Formula, Symmetry, Case, Theory, Remark, Result
NbSnS3Se, P3m1, -, PBE+D3(BJ), -, density of electronic states g(E) within roughly 0.2 eV on either side of the Fermi level 0.374 states/eV per atom
HfZrSnTe6, P3m1, -, LAK, -, density of electronic states g(E) within roughly 0.2 eV on either side of the Fermi level 0.188 states/eV per atom
HfTaC2, P4/mmm, -, LDA, -, density of electronic states g(E) within roughly 0.2 eV on either side of the Fermi level 0.265 states/eV per atom; avg. Fermi velocity vF 7.974 10⁵ m/s
PtGe3Se3Te, P4/mmm, uniaxial strain ∥ [110]: +2%, LDA, doubtful, density of electronic states g(E) within roughly 0.2 eV on either side of the Fermi level 0.257 states/eV per atom
PbSi2CGe2, Cm, -, r2SCAN, doubtful, density of electronic states g(E) within roughly 0.2 eV on either side of the Fermi level 0.307 states/eV per atom
Ag2CdIn, Pmm2, -, PBE, -, density of electronic states g(E) within roughly 0.2 eV on either side of the Fermi level 0.267 states/eV per atom; avg. Fermi velocity vF 11.41 10⁵ m/s; Voigt–Reuss–Hill shear modulus 20.37 GPa; isotropic Young's modulus in the Voigt–Reuss–Hill (VRH) scheme 55.33 GPa; polycrystalline Poisson's ratio ν (Hill average) 0.358; polycrystalline longitudinal sound velocity 3.182 km/s
GeSi3C3Sn, P3m1, "[11-20] axis strained by +1.6%, remaining dimensions unchanged", GFN1-xTB (tight binding), -, density of electronic states g(E) within roughly 0.2 eV on either side of the Fermi level 0.047 states/eV per atom; E_strain 2.593 meV per atom; uniaxial stress (tension positive) 3.694 GPa
NbReS4, P-6m2, -, LDA, -, density of electronic states g(E) within roughly 0.2 eV on either side of the Fermi level 0.763 states/eV per atom